| Compound | Space group | Case | Theory | Remark | Result |
|---|---|---|---|---|---|
| AlAs2Ga2InN2 | Pm | - | PBEsol+D3(BJ) | - | N(E) within ~0.2 eV of EF 0.150 states/eV per atom |
| MgAg2Cu intermetallic | I4/mmm | -1.2% biaxial strain in the (110) plane | r2SCAN | - | N(E) within ~0.2 eV of EF 0.282 states/eV per atom; mean Fermi velocity ⟨vF⟩ 12.71 10⁵ m/s; strain energy per atom 1.961 meV/atom; average in-plane normal stress (+ tensile, − compressive) -1.702 GPa |
| BaMg2Ag4 intermetallic | I4/mmm | - | r2SCAN | doubtful | N(E) within ~0.2 eV of EF 0.311 states/eV per atom |
| Mg4LiAg2 | R-3m | on the lattice of Mg4PdAg2 | r2SCAN+SOC | - | N(E) within ~0.2 eV of EF 0.336 states/eV per atom |
| ZrTi2Se6 | R-3 | +4.5% biaxial strain in the (0001) plane | LDA | - | N(E) within ~0.2 eV of EF 0.431 states/eV per atom |
| 3R-NbS2 | - | +3% shear strain between [11-20] and [0001] | GFN1-xTB (tight binding) | doubtful: it relaxed to a cell whose proportions differ from the given one's by over 8% | N(E) within ~0.2 eV of EF 1.404 states/eV per atom; mean Fermi velocity ⟨vF⟩ 1.180 10⁵ m/s; strain energy per atom -0.760 meV/atom; shear stress τ -0.436 GPa |
| Zr2RuSi2 | Immm | +1% uniaxial strain along [001] | TM | - | N(E) within ~0.2 eV of EF 0.554 states/eV per atom; strain energy per atom 1.475 meV/atom; σ (uniaxial, tension positive) 2.896 GPa |
| L12 Ir3Ti | Pm-3m | - | LDA | - | N(E) within ~0.2 eV of EF 0.666 states/eV per atom; mean Fermi velocity ⟨vF⟩ 4.998 10⁵ m/s |
| MgCuPdAu | Pmmm | on the lattice of MgPtPdAu | PBEsol | - | N(E) within ~0.2 eV of EF 0.245 states/eV per atom; mean Fermi velocity ⟨vF⟩ 8.008 10⁵ m/s; unscreened plasma energy averaged over polarisation directions 5.645 eV; direction-averaged ρλ 15.28 10⁻¹⁶ Ω m² |
| Sn2PbSi5 | P-42m | -2.25% uniaxial strain along [001] | PBEsol | - | N(E) within ~0.2 eV of EF 0.030 states/eV per atom; strain energy per atom 2.830 meV/atom; σ (uniaxial, tension positive) -1.534 GPa |
| AlSi2 | P4/mmm | on the lattice of Ga2Al | PBEsol | - | N(E) within ~0.2 eV of EF 0.497 states/eV per atom; unscreened plasma energy averaged over polarisation directions 11.56 eV; bare in-plane plasma frequency ωp,ab 11.45 eV; c-axis Drude plasma frequency 11.78 eV; direction-averaged ρλ 5.077 10⁻¹⁶ Ω m²; basal-plane ρλ 5.291 10⁻¹⁶ Ω m² |
| CrO (chromium oxide) | P42/mmc | - | HSE06 | not the ground state | N(E) within ~0.2 eV of EF 0.065 states/eV per atom; spin polarization P close to the Fermi level 81.16 %; largest single-site spin moment (m_max) 3.252 Bohr magnetons |